Calculated properties

When a Ga atom (bonded to 4 O; 3.19 Å from the defect) at interstitial H (charge -1; as H on metal; nearest metals Ga at 1.6 Å, Ga at 2.1 Å, Zn at 2.9 Å, Ga at 3.2 Å and Ga at 3.2 Å) in a-InGaZnO (In:Ga:Zn = 2:1:2) is calculated with DFT-r2SCAN (remark: not checked against measurements; a learned potential made the glass; usually not the lowest form at this charge; without the cell's charged background, about 0.2 eV higher per unit of positive charge; with the core hole its sign may differ), the initial-state Ga 1s binding-energy shift (relative to its element's mean in the defect-free film) is -0.05 eV and the initial-state Ga 1s binding-energy shift (relative to the same atom without the defect) is -0.02 eV.
When the point defect Na_In in bixbyite diindium trioxide in Ia3̄, no. 206 (charge -1, spin 1/2, on the In site with 6 O at a mean 2.18 Å, about C1 symmetry, nucleus: Na with 6 O at 2.29 to 2.48 Å, part of the defect, 2.48 Å from the atom with the most spin) is calculated with DFT-HSE06 (remark: this charge is never the stable one; the isotropic part lacks core polarization), the isotropic ²³Na hyperfine coupling a is -3.50 MHz and the axial ²³Na hyperfine coupling b (A∥ = a + 2b) is 1.74 MHz.
We ran rev-vdW-DF2 on r2SCAN+rVV10 geometries on one Ne atom in densified amorphous SiO2 (at one cell's lowest site, centred 2.8 Å from the nearest atom of the undisturbed glass, closest contact Ne to O 2.83 Å) (remark: not checked against measurements; the glass is a bond-switching model) and found that its solution energy (from the free gas, negative if bound) is -0.07 eV.
When an H atom (of a hydroxyl; nearest O at 0.996 and 1.70 Å; its O has Ga at 1.91 Å (which has 4 O), Zn at 2.01 Å (4 O), In at 2.41 Å (6 O)) at interstitial H (charge +1; as a hydroxyl; nearest metals Zn at 2.4 Å, Ga at 2.5 Å, Ga at 2.5 Å, In at 2.6 Å and In at 3.0 Å) in low-density a-InGaZnO₄ (ρ = 5.53 g/cm³) is calculated with LAK on r2SCAN geometries (remark: such values missed their lab check, which had only other elements; a learned potential made the glass), the quadrupole coupling C_Q of ²H is 0.198 MHz and the field-gradient asymmetry η is 0.14.
When interstitial H in amorphous In-Ga oxide (In:Ga = 1:5) (180-atom sample no. 7) is calculated with DFT-HSE06 (remark: a learned potential made the glass; the activation energy is too high, to judge by measurements), the long-range migration barrier from the deepest site (charge +1) is 1.38 eV.
We ran DD-PBE0 on HSE06 geometries on Zn on Si's site in Si2N2O in Cmc21 (charge +1, spin 3/2, about C1 symmetry, nucleus: Si with 1 O at 1.61 Å and 3 N at 1.70 to 1.75 Å, 3.36 Å from the atom with the most spin, mean of 3 alike) (remark: not fully relaxed) and found that its net spin on the atom (in its Voronoi cell) is 0.000 electrons.
When W on Si's site in 3C-SiC in F-43m (in its lowest form at each charge) is calculated with DFT-r2SCAN (remark: not checked against measurements), the isotropic principal value of the elastic dipole (positive if it expands the crystal) (charge 0) is 11.3 eV.
When Cl⁻ loss from gaseous InCl₃(thf) upon electron attachment to leave InCl₂(thf) (thf: tetrahydrofuran) is calculated with ωB97M-V//ωB97X-D3(BJ) (remark: not checked against measurements), the thermochemical threshold energy at 0 K is 0.43 eV.
We ran HSE06 (partly with r2SCAN force constants) + T-matrix and Boltzmann transport on Pt on Al's site in wurtzite AlN in P63mc (neutral, 3 unpaired electrons, 1e20 defects/cm³, averaged over directions) (remark: the same calculation in r2SCAN missed its lab check; leaves out scattering by the defect's spin or reorientation) and found that its lattice thermal conductivity at 200 K is 149 W/(m K), its lattice thermal conductivity at 400 K is 101 W/(m K) and its lattice thermal conductivity at 600 K is 74.6 W/(m K).
We ran rev-vdW-DF2 on N₂ adsorbed on Mo(110) with an O precoverage of 10.7 nm⁻² (1.12 nm² cell) (remark: this method missed its lab check on clean surfaces; the layer has a lower arrangement that the search missed) and found that its adsorption energy (negative if bound) is -0.68 eV and its change in adsorption energy from the clean surface (positive if weaker) is 0.93 eV.
When the point defect V_Ge in rutile germanium(IV) oxide (charge -3, spin 1/2, about C1 symmetry, nucleus: O with 2 Ge at 1.77 Å, 2.78 Å from the atom with the most spin) is calculated with r2SCAN on HSE06 geometries (remark: in a test radical the isotropic part was over 25% off the all-electron value), the isotropic ¹⁷O hyperfine coupling a is -9.45 MHz and the axial ¹⁷O hyperfine coupling b (A∥ = a + 2b) is -5.82 MHz.
We ran HSE06 on r2SCAN geometries on an O atom (bonded to 2 In and 2 Zn; 3.56 Å from the defect) at interstitial H (charge +1; as a hydroxyl; nearest metals In at 2.6 Å, In at 2.6 Å, In at 2.7 Å, In at 3.2 Å and In at 3.5 Å) in amorphous In-Ga-Zn oxide (In:Ga:Zn = 4:1:1) (remark: such values missed their lab check; a learned potential made the glass; the structure isn't a minimum in HSE06) and found that its quadrupole coupling C_Q of ¹⁷O is -2.73 MHz.
We ran HSEsol on the point defect Zn_Cu in cuprite (red copper oxide) (in its lowest form at each charge) (remark: the supercell may bias an open shell's anisotropy; not checked against measurements) and found that its lowest principal value of the elastic dipole (positive if it expands the crystal) (charge 0) is 1.5 eV, its middle principal value of the elastic dipole (positive if it expands the crystal) (charge 0) is 2.2 eV and its highest principal value of the elastic dipole (positive if it expands the crystal) (charge 0) is 3.0 eV.
When the gas-phase dissociative ionization e⁻ + AuMe(PH3) → AuMe + PH3⁺ + 2 e⁻ is calculated with CCSD(T)//ωB97X-D3(BJ) (remark: not checked against measurements), the thermochemical threshold energy at 0 K is 11.22 eV.
We ran LAK + Boltzmann transport with a constant mean free path on CsCl-type LaIn (r2SCAN structure) (remark: not checked against measurements; the lattice has imaginary phonons at 295 K in one or more functionals) and found that its transverse orbital magnetoresistance Δρ/ρ (averaged over three axes, with field times mean free path at 100 T nm) is 0.41 %, its transverse orbital magnetoresistance Δρ/ρ (averaged over three axes, with field times mean free path at 1000 T nm) is 27 %, its longitudinal orbital magnetoresistance Δρ/ρ (averaged over three axes, with field times mean free path at 100 T nm) is 0.085 % and its longitudinal orbital magnetoresistance Δρ/ρ (averaged over three axes, with field times mean free path at 1000 T nm) is 2.6 %.
We ran r2SCAN+rVV10//rev-vdW-DF2 on CH₃N(CH₂)CH₃/Pt(111) (remark: the same calculation in rev-vdW-DF2 missed its lab check) and found that its formation energy (against CH4(g), NH3(g) and H2(g)) is 1.55 eV.